## O-site N near the a-HfO2/a-In3GaZn2O8 interface, 6.4 Å into the amorphous In3GaZn2O8 from interface 1, at a site bonded to 1 Ga + 2 In + 1 Zn
r2SCAN meta-GGA results
remark: one site in one model; a metastable level in HSE06; the glass itself may hold the carrier; includes a wider rearrangement of the stack; not converged with the cell's size; its depth differs with its charge; the same calculation in HSE06 missed its lab check
defect level (+4/+3) above EV of a-In3GaZn2O8: 0.48 eV